Calculations on rhombohedral Hf6ON in R-3, rhombohedral (temperature: 300, grain: 20) with DFT (PBEsol) yield a share of the heat-carrying phonons' scattering that is by four-phonon collisions at 300 K by the Boltzmann equation in PBEsol of 6.5 % and a free path beyond which half of the heat is carried at 300 K by the Boltzmann equation in PBEsol of 40.2 nm.

Calculations on tetragonal In2BiAs in I-42d, tetragonal (temperature: 300) with DFT (PBEsol) yield a share of the heat-carrying phonons' scattering that is by four-phonon collisions at 300 K by the Boltzmann equation in PBEsol of 25.6 % and a free path beyond which half of the heat is carried at 300 K by the Boltzmann equation in PBEsol of 157.9 nm.

Calculations on trigonal YbMg2Bi2 in P-3m1, trigonal (temperature: 300) with DFT (PBEsol) yield a share of the heat-carrying phonons' scattering that is by four-phonon collisions at 300 K by the Boltzmann equation in PBEsol of 20.4 % and a free path beyond which half of the heat is carried at 300 K by the Boltzmann equation in PBEsol of 17.8 nm.

With DFT (PBEsol), we obtain for orthorhombic Sc7Ru2Te2 in Imm2, orthorhombic (temperature: 300) a share of the heat-carrying phonons' scattering that is by four-phonon collisions at 300 K by the Boltzmann equation in PBEsol of 6.4 % and a free path beyond which half of the heat is carried at 300 K by the Boltzmann equation in PBEsol of 36.4 nm.